{"compound": "a-Ta0.8Zr0.2O2.4 in contact with InAs", "method": "r2SCAN meta-GGA", "remark": "a learned potential made the glass; this method failed its lab check", "insulator density [g/cm³]": 6.543, "insulator's optical permittivity": 3.998}
{"compound": "interface of In0.5Ga0.5As0.1875P0.8125 with Al0.1875Ga0.8125As0.875P0.125 (substrate: GaAs(001))", "method": "HSE06 with spin–orbit coupling", "electron barrier from the first layer into the second [eV]": 0.127, "hole barrier from the first layer into the second [eV]": -0.186, "theoretical first layer's gap [eV]": 1.694, "theoretical second layer's gap [eV]": 1.635}